r2SCAN+rVV10//rev-vdW-DF2 run on Si(CH₃)₂(a) → SiCH₃(a) + CH₃(a) on the ruthenium (0001) surface (remark: the same calculation in rev-vdW-DF2 missed its lab check) finished: activation energy (Ea) relative to the adsorbed reactant state = 0.17 eV
rev-vdW-DF2 run on elementary step MoO₂Cl* + * → MoOCl* + O* on Mo(110) (remark: this method missed its lab check) finished: activation energy (Ea) relative to the adsorbed reactant state = 0.37 eV